Simulation summary

Pb2ZrTiO6 (P4mm) by HSE06 hybrid DFT → computed bandgap energy 3.07 eV
Ga6AlInP8 (Pm), +1.6% [010] uniaxial strain by GGA-PBE → cell length a 6.774 Å, lattice parameter b 3.996 Å, c 13.03 Å, calculated density 3.866 g/cm^3, average nearest-neighbor distance 2.390 Å, minimum first-shell distance around In 2.513 Å
TiSn2S6, sheet, +1.5% biaxial strain in its plane by PET-OMAD-S (machine-learned potential) → elastic strain energy 4.200 meV atom⁻¹, average in-plane stress (tensile positive) 1.177 N/m
W5MoN6 (Imm2), +1.5% biaxial strain in the (001) plane by GGA-PBEsol → volume 10.3 Å3/atom
YGaAl4N6 (Cm), biaxial ε_∥ = -0.5%, (001) plane by PBE0@PBE → computed E_g^dir 4.864 eV
Co2NiSi6 (I4/mmm), biaxial ε_∥ = -2%, (001) plane by GGA-PBEsol → volume 12.4 Å3/atom
h-ScN (P63/mmc), -2% uniaxial strain along [0001] by GGA-PBEsol → lowest Γ-point phonon frequency excluding acoustic modes (imaginary reported as negative) 286.4 cm^-1
Ba2ZrTiO6 (P4/mmm), biaxial ε_∥ = -1%, (001) plane by r2SCAN meta-GGA → computed E_g^dir 2.722 eV